A neutral Ni vacancy in Mg2NiAl3 [P63/mmc] (36-atom cell) was studied in DFT (PBEsol), where its near-Fermi-level density of states (DOS, window half-width ≈ 0.4 eV) equals 0.349 states/eV per atom.

Within DFT (r2SCAN), S-site Cl (site 2 of 3) in wurtzite-stannite Cu2MgSiS4 (1 in 16) is found to have a lattice parameter a of 7.508 angstrom, a unit cell dimension b of 6.405 angstrom, a lattice parameter c of 6.305 angstrom, a mean dopant-site bond length (CN = 4) of 2.528 angstrom and an atomic volume change ΔΩ/Ω_0 of 1.695 %.

Within DFT (PBEsol), WHf2Si2 [No. 127] is found to have an E_f of -0.77 eV atom⁻¹.

A neutral Zr-on-In antisite in Zr4InC2S [P-6m2] (32-atom cell, from the pure elements) was studied in hybrid DFT (HSE06) (remark: doubtful: it includes the strain energy of another functional's geometry), where its ΔE_f equals 1.91 eV.

Within DFT (PBEsol), Al6Cu2Ni3Co [No. 99] is found to have a near-Fermi-level density of states (DOS, window half-width ≈ 0.4 eV) of 0.351 states/eV per atom, a spin polarization ratio near the Fermi energy of 3.51 % and a maximum site-projected spin moment of 0.376 Bohr magnetons.

Within hybrid DFT (HSE06), a (100) surface slab of Ga3In (about 8 Å thick ({110} on the underlying tetragonal axes), with Pd for the outermost Ga) is found to have a work function of 3.89 eV.

Within hybrid DFT (HSE06), the In2Rh (110) surface [No. 225] (11.1 Å film) is found to have a near-Fermi-level density of states (DOS, window half-width ≈ 0.2 eV) of 0.398 states/eV per atom.

Within DFT (PBEsol), Al3Ga2Mg2 [No. 12] is found to have a computed E_gap of 0.00 eV.